First-principles data

## 3C-SiC, Y incorporated on the Si sublattice, charge state +1, 2 unpaired electrons, free-carrier scattering neglected
PBEsol (partly with r2SCAN force constants) + T-matrix and Boltzmann transport results
remark: the same calculation in r2SCAN missed its lab check on dopants that give free carriers; the defect's scattering is probably a little low; leaves out scattering by the defect's spin or reorientation; may not be converged in the phonon mesh; rough, as it's largely extrapolated to long waves; from a small supercell, whose images affect the defect strongly
lattice thermal conductivity at 300 K (1e21 defects/cm³): 45.0 W/(m K)

## (-111) surface of β-ZrF4, reaction Zr(C2H5)3* + F* → Zr vacancy + ZrF(C2H5)3(g) at a top Zr atom (originally bonded to 6 F), 1.80 nm² supercell
HSE06-D3(BJ)//r2SCAN+rVV10 results
remark: not checked against measurements
desorption energy of the etch product: 1.67 eV